First-principles data

Calculations on the reaction [C4H9S]* + SiH2(NEt2)2 → NEt2* + [C4H9S]SiH2(NEt2) (SiH2(NEt2)2 = bis(diethylamino)silane) at a full inhibitor layer of butanethiol (bound by BuSH → C4H9S* + ½ H2; 5.7 per nm²) on Ru(0001) (clean surface) (1.57 nm² periodic slab, gas held at 10 Pa) with transition-state theory on r²SCAN+rVV10 (remark: not checked against measurements; from a constrained structure, not a true saddle; with estimated vibrations) yield a log10 of the prefactor of the reaction from the adsorbed state in s⁻¹ at 250 °C of 11.4 and a log10 of the first-order rate constant for reaction of the adsorbed species, in s⁻¹, at 250 °C of -57.1.

Calculations on the reaction Hf(OtBu)4 → Hf(OtBu)3* + OtBu* (Hf(OtBu)4 = tetrakis(tert-butoxo)hafnium) at a full inhibitor layer of butanethiol (bound by BuSH → C4H9S* + ½ H2; 6.1 per nm²), less one molecule per cell, on W(110) (clean surface) (1.48 nm² periodic slab, gas held at 10 Pa) with transition-state theory on r²SCAN+rVV10 (remark: not checked against measurements; a surface atom is drawn up, over an unknown barrier; from a constrained structure, not a true saddle; the reference layer relaxed to a lower form; with estimated vibrations) yield a log10 of the prefactor of the reaction from the adsorbed state in s⁻¹ at 250 °C of 9.8 and a log10 of the first-order rate constant for reaction of the adsorbed species, in s⁻¹, at 250 °C of -51.6.

With transition-state theory on r²SCAN+rVV10, we obtain for the reaction Mo(cht)(CO)3 → C10H7MoO3* + H* (by C-H scission, on the surface's metal atoms; Mo(cht)(CO)3 = tricarbonyl(cycloheptatriene)molybdenum) at a full inhibitor layer of bis(dimethylamino)dimethylsilane (bound by SiMe2(NMe2)2 → SiC4H12N* + C2H6N*; 1.1 per nm²) on TiN(100) (clean surface) (1.78 nm² periodic slab, gas held at 10 Pa) (remark: not checked against measurements; with estimated vibrations) a log10 of the prefactor of the reaction from the adsorbed state in s⁻¹ at 250 °C of 13.1.

With transition-state theory on r²SCAN+rVV10, we obtain for the reaction [C12H28NSi]* + HfCl4 → Cl* + [C12H28NSi]HfCl3* at a full inhibitor layer of (dimethylamino)dimethyl(octyl)silane (bound by SiMe2(nOct)(NMe2) → SiC12H28N* + ½ H2; 1.3 per nm²) on bare Cu(111) (1.48 nm² cell, gas at 10 Pa) (remark: not checked against measurements; with estimated vibrations) a log10 of the prefactor of the reaction from the adsorbed state in s⁻¹ at 250 °C of 12.7 and a log10 of the first-order rate constant for reaction of the adsorbed species, in s⁻¹, at 250 °C of 2.0.

With transition-state theory on r²SCAN+rVV10, we obtain for the reaction SiMe2(nOct)(NMe2) → SiMe2(nOct)* + NMe2* (SiMe2(nOct)(NMe2) = (dimethylamino)dimethyl(octyl)silane) on amorphous HfO2 with 6.7 OH per nm² (2.39 nm² cell, gas at 10 Pa) (remark: this method missed its lab check on sticking probabilities; includes a rearrangement of the surface; one patch of a glass that a learned potential made; with estimated vibrations) a log10 of the prefactor of the reaction from the adsorbed state in s⁻¹ at 250 °C of 10.1 and a log10 of the first-order rate constant for reaction of the adsorbed species, in s⁻¹, at 250 °C of -4.7.

With transition-state theory on r²SCAN+rVV10, we obtain for the reaction MoO2Cl2 → MoO2Cl2* (between the inhibitors) at a full inhibitor layer of (dimethylamino)dimethyl(octyl)silane (bound by SiMe2(nOct)(NMe2) → SiC12H28N* + ½ H2; 2.6 per nm²), less one molecule per cell, on bare Mo(110) (1.54 nm² cell, gas at 10 Pa) (remark: not checked against measurements; from a constrained structure, not a true saddle; the adsorbed precursor is ionized, so this holds only at about one per cell; the top may be a constrained point on the way into the layer; with estimated vibrations) a log10 of the prefactor of the reaction from the adsorbed state in s⁻¹ at 400 °C of 12.2.

With transition-state theory on r²SCAN+rVV10, we obtain for the reaction O-[C3H9Si]* + HfCl4 → O-HfCl3* + [C3H9Si]Cl at a full inhibitor layer of (dimethylamino)trimethylsilane (bound by SiMe3(NMe2) + H* → SiC3H9* + C2H7N; 2.5 per nm²), less one molecule per cell, on (101)-oriented α-cristobalite SiO2 with single ≡Si–OH groups at a surface concentration of 4.9 nm⁻² (1.63 nm² periodic slab, gas held at 10 Pa) (remark: not checked against measurements; with estimated vibrations) a log10 of the prefactor of the reaction from the adsorbed state in s⁻¹ at 250 °C of 13.1 and a log10 of the first-order rate constant for reaction of the adsorbed species, in s⁻¹, at 250 °C of -7.6.